Formula  Space group  System  Theory  Remark  Result
Ge3Si3N8  Pm  neutral N vacancy (site 4 of 8), 28-atom cell  LDA  doubtful  cell spin magnetic moment 0.000 μB; maximum local spin moment 0.000 μB
molybdenum monophosphide (MoP)  P-6m2, hexagonal  (11-20) face, 9.6 Å thin film  PW91  -  electronic DOS in a window of about ±0.2 eV centered on the Fermi energy 0.895 states/eV per atom
C2 Mo1 Si1  P3m1, trigonal  -  PBE  doubtful  electronic DOS in a window of about ±0.2 eV centered on the Fermi energy 0.280 states/eV per atom
Br2 I2 Pb1 Sr1  C2/m, monoclinic  freestanding sheet, 2-layer-thick film  PBE+D3(BJ)  -  electron affinity χ 3.8 eV
Cd1 Mg1 O6 Zn4  R3, rhombohedral  neutral Zn monovacancy (site 1 of 2), 24 atoms per supercell  LDA  doubtful: the moment doesn't fit the electron count, so bands are partly filled on this k-mesh  cell spin magnetic moment 1.286 μB; maximum local spin moment 0.266 μB
CuPt-ordered GaP0.5As0.5  -  neutral antisite As on the P sublattice, 28 atoms per supercell  PBE  -  mean radial displacement of the defect's first coordination shell (positive outward) 0.080 Å; max. displacement of host atoms 0.084 Å
α-aluminum trifluoride  -  neutral Al self-interstitial, 32-atom supercell, F-rich conditions  r2SCAN+rVV10  doubtful: it includes the strain energy of another functional's geometry  formation energy 23.3 eV
diamond cubic Si  Fd-3m  (111) surface, 6.3 Å film, hydrogen-capped  HSEsol  -  ionization energy 5.4 eV